First-principles data

* MgPdO3 (R-3, No. 148): PBEsol orientationally averaged refractive index in the long-wavelength limit 2.686
* BaZnOTe (P63mc, No. 186): PBEsol orientationally averaged refractive index in the long-wavelength limit 2.515, optical birefringence (extraordinary minus ordinary) -0.393
* InAlS2 (Cc, No. 9): PBEsol orientationally averaged refractive index in the long-wavelength limit 2.981
* HfGe4SiN8 (R3m, No. 160): PBEsol orientationally averaged refractive index in the long-wavelength limit 2.746
* CaAl2C2 (P-3m1): PBEsol orientationally averaged refractive index in the long-wavelength limit 3.020
* CsRbMg2P2 (P4mm, No. 99): PBEsol orientationally averaged refractive index in the long-wavelength limit 2.557
* Ba3S2Te (P-3m1, No. 164): PBEsol orientationally averaged refractive index in the long-wavelength limit 2.360
* zinc-blende aluminum phosphide, under biaxial strain of +3% in the (111) plane: r2SCAN orientationally averaged refractive index in the long-wavelength limit 2.725, optical birefringence (extraordinary minus ordinary) -0.051; vs lab value: unstrained AlP (zincblende, F-43m): refractive index 3 (at 500 nm)
* Rb2Na2STe (P4mm, No. 99): PBEsol orientationally averaged refractive index in the long-wavelength limit 2.015
* Li4HgN2 (R-3m, No. 166): PBEsol orientationally averaged refractive index in the long-wavelength limit 2.546
* BeOsSi (I4mm, No. 107): PBEsol orientationally averaged refractive index in the long-wavelength limit 3.977
* InGa4P5 (I-4, No. 82): PBEsol orientationally averaged refractive index in the long-wavelength limit 3.291
* MgY4Se7 (Cm, No. 8), uniaxial strain ε = +3% along [010]: r2SCAN orientationally averaged refractive index in the long-wavelength limit 2.676
* Ba4SbICl4 (Cm, No. 8): PBEsol orientationally averaged refractive index in the long-wavelength limit 2.090
* NaAsSe2 (R-3m, No. 166): PBEsol orientationally averaged refractive index in the long-wavelength limit 3.784
* CsNaSe (P-6m2, No. 187): PBEsol orientationally averaged refractive index in the long-wavelength limit 2.040
* ScCu2GaO4 (P-3m1, No. 164): PBEsol orientationally averaged refractive index in the long-wavelength limit 2.463
* Mg3Zn4S5Se2 (R3m, No. 160): PBEsol orientationally averaged refractive index in the long-wavelength limit 2.336
* LaTlS2 (R-3m, No. 166): PBEsol orientationally averaged refractive index in the long-wavelength limit 2.696, optical birefringence (extraordinary minus ordinary) 0.013
* TaIrSi (F-43m, No. 216): PBEsol orientationally averaged refractive index in the long-wavelength limit 4.209, optical birefringence (extraordinary minus ordinary) 0.000
* Al4P3As (P-4m2): PBEsol orientationally averaged refractive index in the long-wavelength limit 2.935
* CdSb2 (P43212, No. 96): r2SCAN (remark: doubtful) orientationally averaged refractive index in the long-wavelength limit 3.498
* wurtzite gallium nitride, under biaxial strain of +2% in the (11-20) plane: PBEsol orientationally averaged refractive index in the long-wavelength limit 2.471; vs lab value: unstrained GaN (wurtzite, P63mc): refractive index 2.3 (infrared)
* MgAl2Se4 (P-42m, No. 111): PBEsol orientationally averaged refractive index in the long-wavelength limit 2.389, optical birefringence (extraordinary minus ordinary) -0.086
* BaMoO4 (Cmcm): PBEsol orientationally averaged refractive index in the long-wavelength limit 1.790
* MgAgCl3 (R-3, No. 148), under biaxial strain of +3% in the (0001) plane: r2SCAN orientationally averaged refractive index in the long-wavelength limit 1.796, optical birefringence (extraordinary minus ordinary) -0.085
* LaZrSbO6 (P312, No. 149): PBEsol orientationally averaged refractive index in the long-wavelength limit 2.066, optical birefringence (extraordinary minus ordinary) -0.158
* CuCNSe (R3m, No. 160): PBEsol orientationally averaged refractive index in the long-wavelength limit 2.240, optical birefringence (extraordinary minus ordinary) 0.441
* CsCaSb (P4/nmm, No. 129): PBEsol orientationally averaged refractive index in the long-wavelength limit 2.532
* BeZnTe2 (P3m1, No. 156): PBEsol orientationally averaged refractive index in the long-wavelength limit 2.840
* Sn2HfSiO8 (C2/m, No. 12): PBEsol orientationally averaged refractive index in the long-wavelength limit 2.097
* CaTa2O6 (P-31m): PBEsol orientationally averaged refractive index in the long-wavelength limit 2.081, optical birefringence (extraordinary minus ordinary) -0.375